First-principles data

a-In–Ga–Zn–O with cation ratio In:Ga:Zn = 2:3:1, Ga atom (bonded to 4 O; 3.96 Å from the defect) at an O vacancy holding one H (charge +1; as H on metal; the missing O was bonded to 1 In, 2 Ga and 1 Zn; nearest metals Ga at 1.8 Å, Zn at 2.2 Å, In at 2.4 Å, Ga at 3.1 Å and Zn at 3.5 Å) by LAK on r2SCAN geometries (remark: such values missed their lab check; a learned potential made the glass; includes a lasting rearrangement of the glass; the sign means little, as η is near 1) -> gallium-71 quadrupolar coupling C_Q 20.0 MHz
amorphous oxide of Ga and Zn in the atomic ratio 2:1, Ga atom (bonded to 4 O at 1.79 to 1.89 Å) (the lower in coupling of 2 such), defect-free, melt-quenched sample 3 by LAK on r2SCAN geometries (remark: such values missed their lab check; a learned potential made the glass; the sign means little, as η is near 1) -> gallium-71 quadrupolar coupling C_Q -21.2 MHz